Computed values

- B1 sodium bromide, biaxial ε_∥ = -1.5%, (111) plane: r2SCAN+D3(BJ) calculated smallest direct gap 5.093 eV [lab value: unstrained NaBr (Fm-3m): band gap 7.7 eV (single crystal)]
- MgCd2ZnTe4 in Cm, +1% uniaxial strain along [001], other dimensions held: GGA-PBE calculated smallest direct gap 0.958 eV
- 3R-molybdenum(IV) sulfide in #160: HSEsol calculated smallest direct gap 2.316 eV
- TlGaSSe in P-6m2, +2% uniaxial strain along [11-20]: r²SCAN (remark: doubtful: the gap is so narrow that the bands may be crossed or inverted) calculated smallest direct gap 0.137 eV
- beta-tin(IV) nitride: mBJ calculated smallest direct gap 0.990 eV [lab value: Sn3N4 (γ, spinel, Fd-3m): band gap 1.6 eV (direct, approximate)]
- Zr₂CaSrO₆ in #123: DFT-LDA calculated smallest direct gap 3.518 eV
- rhombohedral lanthanum aluminum oxide: GW (G0W0 from PBE) calculated smallest direct gap 5.892 eV [lab value: band gap 5.6 eV (perovskite)]
- HgLa₄ZnSe₈ in #82, biaxial ε_∥ = +2%, (001) plane: r2SCAN0 calculated smallest direct gap 3.167 eV
- calcium iodide (CaI₂) in #58, -0.8% axial strain in the [010] direction: HSE06@PBE calculated smallest direct gap 4.640 eV
- CsAu3Se2 in P-3m1, -0.75% biaxial strain in the (10-10) plane: HSE06@PBE calculated smallest direct gap 2.423 eV
- Pb6S5Se in C2/m: GGA-PBEsol (remark: doubtful: the gap is so narrow that the bands may be crossed or inverted) calculated smallest direct gap 0.139 eV
- Ba2H3NO6 in P-62m: GW (G0W0 from PBE) calculated smallest direct gap 5.780 eV